Q: What does LAK on r2SCAN geometries give for a Zn atom (bonded to 4 O; 3.62 Å from the defect) at an O vacancy holding one H (charge +1; as H on metal; the missing O was bonded to 2 Ga and 1 Zn; nearest metals Ga at 1.8 Å, Zn at 2.0 Å, Ga at 2.7 Å, Zn at 3.1 Å and Zn at 3.6 Å) in InGaZnO4 (amorphous, low density, 5.24 g/cm³) (remark: such values missed their lab check; a learned potential made the glass)?
A: The quadrupole coupling C_Q of ⁶⁷Zn is 33.0 MHz.

Task: estimate the transition-state theory on HSE06-D3(BJ)//r2SCAN+rVV10 result for the reaction Mo(CO)6 → Mo(CO)5* + CO at a full inhibitor layer of HCOOH (bound by HCOOH + OH* → CHO2* + H2O; 4.1 per nm²) on amorphous SiO2 with 4.1 OH/nm² (1.45 nm² surface unit cell, gas-phase pressure of 10 Pa) (remark: not checked against measurements; an unconfirmed saddle; one patch of a glass that a learned potential made; the slab has a lower form; with estimated vibrations).
Answer: log10 of the rate constant of the reaction from the adsorbed state in s⁻¹ (250 °C) -0.9